Calculated properties

the reaction BH3* → BH2* + H* on Mo(110) precovered with 4.5 N(CH3)2 per nm², 1.12 nm² cell / harmonic transition-state theory on rev-vdW-DF2 (remark: this method missed its lab check on clean surfaces' barriers; the layer rearranges into a higher form than its reference, and a lower one may exist) / lg(k_fwd/s⁻¹) at 200 °C: 12.0 / lg(k_fwd/s⁻¹) at 300 °C: 12.3 / lg(k_fwd/s⁻¹) at 400 °C: 12.4 / log10 of the reverse rate constant in s⁻¹ at 300 °C, per site at unit coverages: 9.7
C-type Y2O3, aluminum–silicon complex (Al_Y–Si_Y), most favourable atomic arrangement for each defect charge / DD-r²SCAN (remark: not checked against measurements) / lowest principal value of the elastic dipole tensor for q = -1, E_F = E_VBM (positive = expansive): -12.8 eV / second-largest principal value of the elastic dipole tensor P_ij at q = -1 with the Fermi level at the valence band edge (positive sign for expansion): -7.3 eV / largest elastic dipole eigenvalue at charge -1, Fermi energy at the valence-band maximum (positive if the lattice expands): -5.5 eV
amorphous phase of In-Ga-Zn-O with 1:3:6 cation stoichiometry, O atom (bonded to 1 In, 1 Ga and 1 Zn; 3.78 Å from the defect) at an O vacancy holding one H (charge +1; as H on metal; the missing O was bonded to 3 In and 1 Zn; nearest metals In at 2.2 Å, In at 2.5 Å, Zn at 2.5 Å, In at 2.5 Å and In at 3.0 Å) / HSE06 on r²SCAN geometries (remark: such values missed their lab check; a learned potential made the glass) / ¹⁷O quadrupole coupling C_Q (eQV_zz/h): 4.77 MHz
Si, gold–chromium complex (Au_Si–Cr_i), charge -1, spin 2, about Cs symmetry, nucleus: Si with 4 Si at 2.32 to 2.36 Å, 4.83 Å from the atom with the most spin / HSE06 hybrid DFT (remark: sensitive to the k-mesh; the isotropic part lacks core polarization) / ²⁹Si HFC A_xx (principal value of smallest magnitude): -12.9 MHz / intermediate-magnitude principal value of the ²⁹Si hyperfine tensor: -13.0 MHz / largest-magnitude principal value of the ²⁹Si hyperfine tensor: -15.2 MHz
rearranged hydroxyl-terminated (OH) hexagonal La2O3(0001) slab in which Br atoms replace 10.0 OH groups per nm², lateral cell area of 1.20 nm² / r²SCAN+rVV10 (remark: a rebuilt layer, which a real surface needn't reach) / shift of the vacuum level from the unmodified surface, relative to the potential deep in the slab: 2.72 eV
interstitial H in a stack of amorphous Al2O3 between TiN(001) electrodes with 5.2 extra O per nm², 3.2 Å deep in the electrode from interface 1, areal density 8.6×10¹³ cm⁻² / HSE06 hybrid DFT (remark: one site in one model; not checked against measurements) / E_form (E_F = electrode Fermi level, μ referenced to molecular H2): 2.32 eV
free-standing GeO2 in the rutile structure (P42/mnm, (110) slab, thickness = 6 cation layers), 2×1 cell, bare, doped with 2 N for O and 1 O vacancy per 36 Å² cell, dopants in the middle layers / r²SCAN on r²SCAN+rVV10 geometries (remark: not checked against measurements) / solution energy with NH3 consumed and H2O released: 2.562 eV per N / magnitude of the change in the vacuum-level step ΔE_vac due to doping: 0.01 eV
TiTaN2 (I41/amd), O trapped at a vacancy of Ti, O next to 1 Ti and 2 Ta and 3 N, including the vacancy's formation, O taken from O2 gas, removed Ti referred to the pure element / RPBE on rescaled r²SCAN geometries (remark: not checked against measurements; the real crystal is probably full of vacancies, unlike this ideal one) / solution energy E_sol excluding zero-point energy: 1.56 eV / solution energy with zero-point vibrational energy (ZPVE) evaluated at the r2SCAN level: 1.63 eV
monoclinic HfO2, fluorine–silicon complex (F_O–Si_Hf), charge 0, spin 1/2, on the O site with 3 Hf at a mean 2.08 Å, about C1 symmetry, nucleus: Si with 3 O at 1.68 to 1.72 Å, part of the defect and with the most spin / PBEsol on HSE06 geometries / local spin population from Voronoi analysis: 0.549 electrons
excess nitrogen atom in a-Ta75Si25, single model cell, deepest site, distances to Ta of 2.12, 2.13, 2.16, 2.17, 2.25, 2.38 Å, excluding zero-point vibrations / r2SCAN meta-GGA (remark: not checked against measurements; the glass itself settled at a site, which makes this unsure; a most stable site has a host atom moved to another place, and a lower one may have been missed; a learned potential made the glass) / ΔE_sol per atom from N2(g) at the lowest-energy site: -3.18 eV
bare Pt(111), ordered monolayer of the thiol C12H23F3S (R-SH → RS* + ½ H2, R = 12,12,12-trifluorododecyl), 3.75 molecules per nm², 1 per cell / BEEF-vdW on rev-vdW-DF2 geometries (remark: not checked against measurements) / grafting energy per molecule from the vapour onto the ungrafted surface (favourable when negative): -2.01 eV / substrate workfunction (WF) before SAM deposition: 5.91 eV
(V_O + H) complex near the interface of a HfO2/SiO2 stack on a Si(001) substrate (model 2), interface 1 (upper Si(001) against SiO2) + 1.0 Å into a-SiO2 / r2SCAN meta-GGA (remark: one site in one model; one charge is only metastable; the same calculation in HSE06 missed its lab check) / (0/-1) charge transition level above the Si VBM: 1.02 eV
In-Zn-O in the amorphous phase (In:Zn at. ratio 1:5), O atom (bonded to 4 Zn at 1.93 to 2.03 Å), quenched sample no. 6, free of defects / r2SCAN meta-GGA (remark: such values missed their lab check; a learned potential made the glass) / ¹⁷O quadrupole coupling C_Q (eQV_zz/h): 3.19 MHz / η (EFG): 0.54
clean Cu(100) surface, N atom (bonded to 2 H and C, and to Cu of the surface) of intact adsorbed aniline, adsorbed at an areal density of 0.99/nm² / PBEsol ΔSCF on r²SCAN+rVV10 geometries (remark: its lab check passed, but had no case like this) / N 1s binding energy (referenced to the Fermi level, calibrated to one measured line): 400.50 eV
Ru(0001)-(2×2) with 0.25 ML of O in hcp sites, Si atom (in Cl3Si; bonded to 3 Cl, and to O of the surface) of the adsorbed product of the step Si2Cl6 → SiCl3* + SiCl3* (SiCl3 = trichlorosilyl), adsorbed at an areal density of 0.99/nm² / RPBE ΔSCF on r²SCAN+rVV10 geometries (remark: its lab check passed, but had no case like this; the product may have lower forms) / Si 2p3/2 binding energy (referenced to the Fermi level, calibrated to one measured line): 102.24 eV
rutile SnO2 (P42/mnm), Pd on Sn's site, net spin 1 μB at charge +1 and 0 μB at charge 0 / HISS + one-dimensional multiphonon theory with HSE06 coupling (remark: other routes probably dominate; depends on where the coupling is taken; such values missed their lab check badly, and real capture can be far faster) / direct MPE hole capture cross section at 300 K (initial charge 0): 1.7e-17 cm²
In-Ga-O in the amorphous phase (In:Ga at. ratio 1:5), O atom (neighbours Ga at 1.90 Å (which has 4 O), Ga at 1.93 Å (4 O), Ga at 1.97 Å (4 O); 1.5 Å from the defect) at an O vacancy (charge +2; the missing O was bonded to 3 Ga; nearest metals Ga at 1.4 Å, Ga at 2.2 Å, Ga at 2.4 Å, Ga at 3.4 Å and Ga at 3.5 Å) / r2SCAN meta-GGA (remark: not checked against measurements; a learned potential made the glass; the structure isn't a minimum in HSE06; includes a lasting rearrangement of the glass; without the cell's charged background, about 0.2 eV higher per unit of positive charge; with the core hole its sign may differ) / initial-state O 1s binding energy relative to the average for oxygen in the defect-free film: 0.88 eV / O 1s binding energy shift in the initial-state approximation, relative to the same atom without the defect: 1.53 eV
Ga-Zn-O in the amorphous phase (Ga:Zn at. ratio 1:1), Ga atom (bonded to 4 O; 3.58 Å from the defect) at an O vacancy holding one H (charge +1; as H on metal; the missing O was bonded to 2 Ga and 1 Zn; nearest metals Zn at 1.9 Å, Ga at 2.0 Å, Ga at 3.1 Å, Zn at 3.3 Å and Zn at 3.5 Å) / r2SCAN meta-GGA (remark: not checked against measurements; a learned potential made the glass; without the cell's charged background, about 0.2 eV higher per unit of positive charge; with the core hole its sign may differ) / initial-state Ga 1s binding energy relative to the average for gallium in the defect-free film: 0.44 eV / Ga 1s binding energy shift in the initial-state approximation, relative to the same atom without the defect: -0.08 eV
clean (010) surface of β-Ga2O3, surface Ga atom (bonded to H and 3 O; level with the adsorbate-free surface's top heavy atom) beside reacted trisilylamine (split into H8NSi3 (on Ga and O) and H (on Ga)), adsorbed at an areal density of 0.73/nm² / r²SCAN on r²SCAN+rVV10 geometries (remark: the surface is metastable, as it has a lower form; other products may be lower) / ground-state Bader charge of Ga: 1.64 e / final-state Bader charge of Ga, including the core-hole charge: 2.01 e
CH3CH2I(ads) → CH3CHI(ads) + H(ads) on Rh(111) at a CO precoverage of 9.9 nm⁻², simulation cell of 1.01 nm² in the surface plane / optB88-vdW//rev-vdW-DF2 (remark: the same calculation in rev-vdW-DF2 missed its lab check on clean surfaces' barriers) / intrinsic activation energy of the surface step, from the adsorbed reactant: 1.39 eV / E_TS relative to the gas-phase reactant: 0.46 eV
reaction CH3* → CH2* + H* on Si-terminated CoSi2(111) precovered with 5.4 CH3 per nm², simulation cell of 1.12 nm² in the surface plane / RPBE//rev-vdW-DF2 (remark: not checked against measurements; the surface itself rearranges; the layer rearranges into a lower form than its reference) / reaction energy at infinite separation of the adsorbed species: 0.52 eV
substitutional Al at the N site in an amorphous Ta2O5 stack between TiN(001) electrodes with 5.2 extra O/nm², interface 1, 1.5 Å from the electrode's outermost plane, site with 5 Ti neighbours, 8.6×10¹³ per cm² / LAK (remark: one site in one model; the defect moves or rebonds away from this site; includes a wider rearrangement of the stack; not checked against measurements) / formation energy at the electrode's Fermi level (against fcc Al and N2 molecules): 2.49 eV
reaction 6 Al(CH3CH(CH2)CH3)3(g) + 1/2 [ScI3]2(g) → Al3Sc(s) + 3 Al(CH3CH(CH2)CH3)2I(g) + 12 CH3C(CH2)CH3(g) + 6 H2(g) / CCSD(T) with measured sublimation enthalpies and rev-vdW-DF2's formation energy of the solid / enthalpy of reaction at 298 K: 7.31 eV
In-Ga-O in the amorphous phase (In:Ga at. ratio 3:1), 108 O atoms, quenched sample no. 7, free of defects / r2SCAN meta-GGA (remark: not checked against measurements; a learned potential made the glass) / mean O 1s core-level binding-energy shift in the initial-state approximation for the 20 sites coordinated by 2 In and 1 Ga, referenced to the mean of all O sites: -0.11 eV / mean O 1s core-level binding-energy shift in the initial-state approximation for the 7 sites coordinated by 2 In and 2 Ga, referenced to the mean of all O sites: 0.46 eV / mean O 1s core-level binding-energy shift in the initial-state approximation for the 15 sites bonded to 3 In, with respect to the mean of all O sites: -0.35 eV / mean O 1s core-level binding-energy shift in the initial-state approximation for the 24 sites coordinated by 3 In and 1 Ga, referenced to the mean of all O sites: 0.10 eV / mean O 1s core-level binding-energy shift in the initial-state approximation for the 30 sites bonded to 4 In, with respect to the mean of all O sites: 0.05 eV / mean O 1s core-level binding-energy shift in the initial-state approximation for the 11 sites coordinated by 1 In and 2 Ga, referenced to the mean of all O sites: 0.00 eV
Pca2_1 ZrO2 (100) slab in vacuum (6 cation layers), polarization ∥ c, clean 1 × 2 supercell (51 Å²), 1 Hf in place of Zr, middle layers / one-shot HSE06 on r²SCAN+rVV10 orbitals and geometries (remark: not checked against measurements; the doped film is only metastable; the k-mesh can miss a band edge) / VBM depth below the mean vacuum level of the two faces: 8.33 eV / χ (mean of both faces): 3.13 eV / theoretical bandgap energy (counting any surface states): 5.20 eV
Ga1 N1, arsenic–lithium complex (As_N–Li_Ga), most favourable atomic arrangement for each defect charge / HSE06 hybrid DFT (remark: not checked against measurements) / relaxation volume for q = -2, E_F at the VBM: 16.0 Å3 / relaxation volume for q = -2, E_F at the CBM: 3.8 Å3 / rate of change of the formation energy with equibiaxial tensile strain in (001), charge -2, Fermi level at the top of the valence band: -282 meV/% / ∂E_form/∂ε for [100] uniaxial loading with free lateral relaxation, tensile strain positive, charge -2, Fermi energy at the VBM: -96 meV/%
Ta3N5 (amorphous), reaction Ta-N + H2S → Ta-SH + H-N of one molecule with one Ta-N bond, at one representative 2.09 Å Ta–N bond, attacked Ta coordinated by 5 N, leaving N by 4 Ta at 97°, 99° and 148° to that bond / r²SCAN on r²SCAN+rVV10 geometries (remark: not checked against measurements; a learned potential made the glass; other bonds change too; the search is unsure in glasses with a metal) / E(pre-reaction complex) − E(empty glass) − E(free molecule): 2.04 eV
θ-Al2O3, nitrogen–vacancy complex (N_O–V_Al), charge +3, spin 1/2, on the Al site with 4 O at a mean 1.77 Å and the O site with 3 Al at a mean 1.83 Å, about Cs symmetry, nucleus: O with 3 Al at 1.76 to 1.86 Å, 2.99 Å from the atom with the most spin, mean of 2 alike / r²SCAN on HSE06 geometries / oxygen-17 quadrupole coupling constant (QCC): 3.44 MHz / local spin population from Voronoi analysis: 0.008 electrons
the reaction Ir(hfac)(CO)2* + O* → Ir(CF3C(O)CC(CF3)O)(CO)2* + OH* on Ir(211) precovered with 5.5 O per nm², 1.82 nm² cell, hfac: hexafluoroacetylacetonate / RPBE//rev-vdW-DF2 (remark: the layer rearranges into a higher form than its reference, and a lower one may exist; the search may have missed a lower arrangement of the layer) / E_act vs. separately adsorbed reactants: 0.75 eV
sphalerite (ZnS), germanium incorporated on the zinc sublattice, overall spin moment 1 μB when the defect charge is +1, 0 μB when it is 0 / HSE06 hybrid DFT (remark: such values missed their lab check) / free-to-bound emission linewidth at 0 K (electron capture in charge state +1): 0.35 eV / FWHM at 0 K of the luminescence from hole capture by a centre of charge 0: 0.30 eV
abstraction reaction AlF3 + GeH3 → AlF2 + GeH3F in the gas phase / transition-state theory with Eckart tunneling on PW6B95-D3(BJ)//ωB97X-D3(BJ) (remark: in ωB97M-V at 300 °C it's limited by the products' separation, so only an upper bound) / log10 k at 100 °C (high-pressure limit, k in cm³ molecule⁻¹ s⁻¹): -23.8 / log10 k at 200 °C (high-pressure limit, k in cm³ molecule⁻¹ s⁻¹): -20.6 / log10 k at 300 °C (high-pressure limit, k in cm³ molecule⁻¹ s⁻¹): -18.6 / log10 k at 400 °C (high-pressure limit, k in cm³ molecule⁻¹ s⁻¹): -17.3
Zr (No. 194), iron diffusion by exchange with a vacancy, substituting for Zr, as a complex with a vacant Zr site / r2SCAN meta-GGA (remark: not checked against measurements) / migration barrier within the (001) plane: 0.88 eV / upper bound on the migration barrier for three-dimensional diffusion: 0.90 eV / E_saddle,max (solute hops) − E_min (solute–vacancy pair): 0.88 eV / solute–vacancy binding energy (positive = attractive): 0.05 eV